First-principles data

a layer of atomic F on the Si-terminated PtSi(011) surface, axes b < a < c, 10.1 F atoms/nm² by BEEF-vdW on rescaled rev-vdW-DF2 geometries (remark: the same calculation in rev-vdW-DF2 missed its lab check on pure metals; the layer reconstructs the surface, and other reconstructions may be lower; metastable, as a structure with a displaced host atom lies lower) => average F adsorption energy referenced to gaseous HF less half a H2 molecule, negative if exothermic -1.25 eV